Computed values

1. a Ge vacancy near the interface of Al2O3 on Ge(001), 0.6 Å into the Ge from interface 1, the upper (001) face of Ge against Al2O3, at a site bonded to 2 Ge + 2 O: HSE (remark: one site in one model; shallow levels aren't counted; the defect moves or rebonds away from this site; includes a wider rearrangement of the stack; the carrier is trapped on other atoms nearby; its rebonding leaves an atom further out short of a bond) equilibrium charge state at EF = E_VBM of Ge -1 e, stable charge state with the Fermi level at the conduction band minimum of Ge -4 e